Sn3Zr3P5N3 (P-6, no. 174) | MACE-MPA-0 (machine-learned potential) | lowest ω_opt(Γ) (< 0 if imaginary) -106.9 cm^-1
Rb2NiTe2 (Immm), +1.5% shear strain between [100] and [010] | DFT (PBE) | lowest ω_opt(Γ) (< 0 if imaginary) 39.80 cm^-1
AgSrLaTeO6 (F-43m) | MACE-MPA-0 (machine-learned potential) | lowest ω_opt(Γ) (< 0 if imaginary) -243.2 cm^-1
Zr3CN2 (C2/m, no. 12) | PET-OMat-S (machine-learned potential) | lowest ω_opt(Γ) (< 0 if imaginary) 151.4 cm^-1
InAl3N4 (P3m1, no. 156), under 5 GPa | DFT (PBEsol) | lowest ω_opt(Γ) (< 0 if imaginary) 92.45 cm^-1 | average high-frequency dielectric constant 5.302 | directionally averaged long-wavelength refractive index 2.303
MoWO6 (P4/mmm, no. 123), +1% (001) biaxial strain | DFT (PBEsol) | lowest ω_opt(Γ) (< 0 if imaginary) -403.6 cm^-1
LaYIn2O6 (P3m1) | MACE-MPA-0 (machine-learned potential) | lowest ω_opt(Γ) (< 0 if imaginary) 49.16 cm^-1
gamma-GaSe, +3% (0001) biaxial strain | PET-MAD-S 1.6+D3(BJ) (machine-learned potential) | lowest ω_opt(Γ) (< 0 if imaginary) 56.79 cm^-1